Formula	Space group	Case	Method	Remark	Result
intermetallic TiCo	Pnma, orthorhombic	(1 0 0) surface plane, 5.2 Å film	r²SCAN	-	mean distance to the nearest neighbour 2.388 Å; distance between the film's outermost nuclei 4.199 Å; shortest distance between two atoms 2.374 Å
CaAgAuGeS2Se2	C2, monoclinic	-	PBEsol	doubtful: the cell and its end members may not have kept one structure	energy of mixing from CaAu2GeS2Se2 and CaAg2GeS2Se2 in the C2 structure 4.782 meV/atom
MgCd2ZnSe4	P3m1	-	HSE06	-	theoretical smallest direct gap 1.923 eV
ScPd2Cu	I4/mmm	(100) surface, 6.0 Å film	r²SCAN	-	mean distance to the nearest neighbour 2.681 Å; distance between the film's outermost nuclei 4.023 Å; shortest distance between two atoms 2.657 Å
gold indium antimonide (AuInSb)	F-43m, cubic	(1 1 0) surface plane, 11.8 Å film	LDA	-	work function 4.60 eV
intermetallic TiCoAgAl	P4mm, tetragonal	neutral silver-site vacancy, 32-atom cell	PBEsol	-	density of states within about 0.4 eV of the Fermi level 0.856 states/eV per atom; net spin moment of the cell 0.013 μB; largest spin moment on one atom 0.382 μB
strontium calcium sulfide (SrCa5S6)	C2/m, monoclinic	(0 1 0) surface plane, 6.0 Å film	HISS	-	theoretical smallest direct gap 2.639 eV
intermetallic Ta2NbRu2Cu	-	film, in (110) orientation,, about 8 Å thick	r²SCAN	-	theoretical band gap 0.00 eV